Calculated properties

## HfVNb2N4 (P2/m), -1.6% biaxial strain in the (100) plane
LDA results
distance from Hf to its farthest first-shell neighbor: 2.159 Å
(100) out-of-plane strain: 1.813 %

## orthorhombic ordered Mg0.25Zn0.75O (Amm2), under uniaxial strain of -2% in the [100] direction
rigid-ion Morse (force field) results
atomic volume: 12.3 Å^3/atom

## orthorhombic CoFe2Ni5 (Pmmm), (100) in-plane biaxial strain of -2.4%, no out-of-plane cell relaxation
PBE results
magnetic moment: 1.27 μ_B/atom

## rhombohedral AsAu3Se3 (R3c)
SCAN results
computed electronic band gap: 1.27 eV